Q: What does GGA-PBE give for cubic PbZrO3 (Pm-3m)?
A: The electron band mass is 0.27 mₑ.

In experiments on N4Si3 (amorphous), the electron mass is 0.5 m_e (film, approximate value).
Task: estimate the SCAN result for β-N$_{4}$Si$_{3}$ ((11$\bar{2}$0) in-plane biaxial strain of +1.5%).
Answer: electron band mass 0.49 mₑ

Task: estimate the GFN1-xTB (tight binding) result for GeN$_{4}$Si$_{2}$ (Pm, #6) (+1.6% strain along the [001] axis, no transverse cell relaxation).
Answer: electron band mass 0.90 mₑ

Task: estimate the GGA-PBEsol result for Cd$_{2}$SSe (I2$_{1}$2$_{1}$2$_{1}$, #24) ((001) in-plane biaxial strain of +2%).
Answer: electron band mass 0.07 mₑ

Q: What does GGA-PBE give for CsOSSc (Pmm2, #25) (remark: doubtful)?
A: The electron band mass is 0.52 mₑ.

Task: estimate the GGA-PBEsol result for KLiTa2O6 (R3) (at 3 GPa) (remark: doubtful).
Answer: electron band mass 1.49 mₑ

Task: estimate the r²SCAN result for GaN$_{6}$Sc$_{5}$ (C2/m, #12).
Answer: electron band mass 0.30 mₑ

Task: estimate the GGA-PBE result for HfO$_{8}$Sn$_{2}$Zr (C2/m, #12).
Answer: electron band mass 0.34 mₑ